DFT results

We ran r2SCAN+D3(BJ)-ATM on a (0 0 1)-oriented surface of monoclinic BaTiO$_3$ (C2/c) (11.9 Å thin film) and found that its E$_{surf}$ is 0.70 J m⁻².